Q: What does DFT-HSE06 give for orthorhombic Cd3PdPt2LaCa2 (space group Amm2)?
A: The electronic DOS in a window of about ±0.2 eV centered on the Fermi energy is 0.414 states/eV per atom.

Q: What does LAK give for Ta5W3 (space group P4/mmm)?
A: The electronic DOS in a window of about ±0.2 eV centered on the Fermi energy is 0.864 states/eV per atom.